First-principles data

When a surface Ta atom (bonded to 5 N, and to N of the adsorbate; 0.6 Å below the adsorbate-free surface's top heavy atom; one of 2 alike) beside intact adsorbed SiH2(NHtBu)2 on clean c-TaN(100) with a distorted structure (surface coverage 0.65 nm⁻²) is calculated with r2SCAN ΔSCF on r2SCAN+rVV10 geometries (remark: its lab check passed, but had no case like this; the thin slab distorts; the surface is metastable, as it has a lower form; the slab is probably too thin, so it may be 0.4 eV off), the ΔBE(Ta 4f7/2) vs. the substrate peak is -0.24 eV, the Ta 4f7/2 core-level shift excluding final-state screening, relative to the same line of the substrate is -0.36 eV and the final-state relaxation term in BE(Ta 4f7/2) − BE(substrate Ta 4f7/2) is 0.12 eV. When a surface Ta atom (bonded to 5 O, and to O of the adsorbate; 1.9 Å below the adsorbate-free surface's top heavy atom) beside reacted acetic acid (split into C2H3O2 (on Ta) and H (on O)) on a-Ta2O5 (4.7 OH/nm²) (surface coverage 0.79 nm⁻²) is calculated with r2SCAN ΔSCF on r2SCAN+rVV10 geometries (remark: its lab check passed, but had no case like this; one small patch, and a learned potential made the glass; the surface is metastable, as it has a lower form; other products may be lower; less sure for a transition metal in a compound), the ΔBE(Ta 4f7/2) vs. the substrate peak is 0.10 eV, the Ta 4f7/2 core-level shift excluding final-state screening, relative to the same line of the substrate is -0.05 eV and the final-state relaxation term in BE(Ta 4f7/2) − BE(substrate Ta 4f7/2) is 0.15 eV.